Calculated properties

| Crystal | Space group | Functional | Bulk modulus B [GPa] |
|---|---|---|---|
| Li1 Na1 S1 | No. 131 | PET-MAD-S 1.6 (machine-learned potential) | 35 |
| Pt4Ag3 | I4/mmm | EAM (force field) | 159 |
| Cu1 Sc1 Se1 Te1 | No. 166 | MACE-MPA-0 (machine-learned potential) | 29 |
| Pd1 Pt1 Ti6 | No. 200 | HSE06 | 163 |